InGaZnO4 (amorphous, low density, 5.24 g/cm³), Ga atom (bonded to 4 O; 3.63 Å from the defect) at an O vacancy holding one H (charge +1; as H on metal; the missing O was bonded to 2 In, 1 Ga and 1 Zn; nearest metals Ga at 1.8 Å, Zn at 2.0 Å, In at 2.5 Å, In at 3.1 Å and In at 3.7 Å) by HSE06 on r2SCAN geometries (remark: such values missed their lab check; a learned potential made the glass; the sign means little, as η is near 1) → C_Q (e²qQ/h) of ⁷¹Ga -14.7 MHz